DFT results

In4N2PAs [P3m1] / r²SCAN / electronic density of states near the Fermi level (within about 0.4 eV): 0.084 states/eV per atom
Mn3Cu4Ge2 [P-62m], As substituting for Ge, 1 in 6 / BEEF-vdW / electronic density of states near the Fermi level (within about 0.4 eV): 0.552 states/eV per atom / spin polarization ratio near the Fermi energy: -27.54 % / maximum site-projected spin moment: 3.142 Bohr magnetons
Zr2VAl3 [R-3m], silicon atom occupying an aluminum lattice site, 1/12 substitution / HSE / electronic density of states near the Fermi level (within about 0.4 eV): 0.572 states/eV per atom
Hf4Zr8Nb4CN15 [Cm] / HSE / electronic density of states near the Fermi level (within about 0.4 eV): 0.308 states/eV per atom